Formula; Space group; Theory; States at the Fermi level [per eV per atom]
Mg2Ag9Zn; P4/mmm; r2SCAN; 0.29